Calculated properties

Task: estimate the transition-state theory on HSE06-D3(BJ)//r2SCAN+rVV10 with a ωB97M-V cluster correction result for the etch step (*O)2SiF2 + H(g) → (*O)SiHF2 + *O• (H• breaking the Si-O back bond, from the Si side) on α-quartz SiO2(0001) with 9.7 F per nm² (1.44 nm² cell) (remark: r2SCAN+rVV10 missed its lab check on barriers; a lower path may exist; semilocal DFT tends to lower or remove radicals' barriers).
Answer: log10 of the rate of passage through the TS in s⁻¹ per free site from the gas-phase reactant at 1 Torr and 25 °C -39.9, log10 of the rate of passage through the TS in s⁻¹ per free site from the gas-phase reactant at 1 Torr and 250 °C -20.4 and log10 of the rate of passage through the TS in s⁻¹ per free site from the gas-phase reactant at 1 Torr and 600 °C -10.1